Computed values

* CsLiPbSe$_2$ in C2/m, monoclinic, (100) face, slab thickness = 7.6 Å: PET-OMAD-S+D3(BJ) (machine-learned potential) surface energy 0.24 J/m²
* SnV$_8$ in I4/mmm, tetragonal: PBEsol volume 13.9 Å³ per atom
* rock-salt indium(III) arsenide in Fm$\bar{3}$m, cubic, silicon substituting for arsenic (SiAs), substituted fraction x = 1/16: r²SCAN+D3(BJ)+SOC substitution energy 1.33 eV
* In$_4$PdSr in P2$_1$/m, monoclinic: r²SCAN lattice constant a 4.580 Å, lattice constant b 7.550 Å, lattice constant c 8.875 Å
* HfSbTi$_2$ in Cmcm, orthorhombic: HSE06 calculated band gap 0.00 eV
* thallium antimony telluride (TlSbTe$_2$) in C2/m, monoclinic: PBEsol (remark: doubtful: it relaxed to a cell whose proportions differ from the given one's by over 8%) shear modulus (Hill average) 21.99 GPa, Young's modulus (Hill average) 54.94 GPa, Poisson's ratio (Hill average) 0.249, longitudinal speed of sound in a polycrystal 2.973 km/s, transverse speed of sound in a polycrystal 1.719 km/s, elastic Debye temperature 178.2 K
* Ir5Pt in P4/mmm, (110) surface, 7.7 Å film: N12 (remark: doubtful) density of states within about 0.2 eV of the Fermi level 1.513 states/eV per atom
* B2 RuV: PBEsol density of states within about 0.4 eV of the Fermi level 1.645 states/eV per atom
* oP10-iron tetraboride, (001) face, slab thickness = 6.0 Å: PBEsol mean distance to the nearest neighbour 1.725 Å, distance between the film's outermost nuclei 4.271 Å, shortest distance between two atoms 1.632 Å
* F$_5$Fr$_2$OV in I4mm, tetragonal, (100) face, slab thickness = 12.7 Å: HISS+SOC ionization potential 9.46 eV
* Al$_3$As$_2$Ga$_5$Sb$_6$ in Pm, monoclinic, neutral antisite antimony on the gallium sublattice (SbGa) (site 5 of 5), 32-site supercell, all Δμ = 0 relative to the elemental phases: SOGGA (remark: doubtful) defect formation energy 1.28 eV
* Cu$_2$Se$_4$V in P$\bar{4}$2m, tetragonal: HSE06+D3(BJ) (remark: doubtful: it includes the strain energy of another functional's geometry) energy of formation -0.33 eV per atom